vdW-DF-cx run on ScZr4Ru5 (space group P4/mmm), (110) surface, 4.6 Å film (remark: doubtful: it includes the strain energy of another functional's geometry) finished: surface energy σ = 2.43 J/m2
optB88-vdW run on HfSn4S9Se, V_S (q = 0) (site 9 of 9) in a sheet, cell size N_atoms = 30 finished: calculated largest eigenvalue gap in the neighborhood of the Fermi level = 0.384 eV, calculated ε(lowest unoccupied) − ε(highest occupied) = 0.384 eV
DFT (PBEsol) run on Cd5HgS4Te2 (space group P1), neutral S vacancy (site 4 of 4), 24-atom cell, from the pure elements finished: ΔEf = 1.52 eV
HSE06+D3 run on AlIn2Se3 (space group P1) finished: unit cell dimension a = 6.793 Å, lattice constant b = 6.794 Å, lattice constant c = 8.825 Å, mass per unit volume = 4.807 g/cm^3, avg. NN distance rNN = 2.492 Å, mean interlayer distance = 8.531 Å